Calculated properties

1. rubidium sodium gallium iodide (Rb$_2$NaGaI$_4$) in No. 10: DFT (PBEsol) ε(0) 9.4
2. RbCsAg3AuAs2 in Cm: DFT (PBEsol) (remark: doubtful) ε(0) 15.7
3. LaW2Al4 in I4/mmm: HISS+SOC DOS within ~0.2 eV of E$_F$ 0.416 states/eV per atom
4. BeCdGe$_2$Bi$_4$ in No. 82, on the lattice of BeCdSn2Bi4: r2SCAN meta-GGA min. optical phonon freq. at Γ (imag. as negative) 38.99 cm⁻¹
5. perovskite AlTi$_3$C: r2SCAN meta-GGA formation energy -0.69 eV atom⁻¹
6. chalcopyrite GaCuTe$_2$: HSE06 hybrid DFT cell volume per atom 27.6 Å^3/atom
7. CdZn2S3 in P3m1, +1.6% biaxial strain in the (11-20) plane: DFT (PBEsol) cell volume per atom 21.4 Å^3/atom
8. Ga$_3$InAsSb$_3$ in No. 160, -4.5% biaxial strain in the (0001) plane: r2SCAN meta-GGA strain perpendicular to the (0001) plane 2.341 %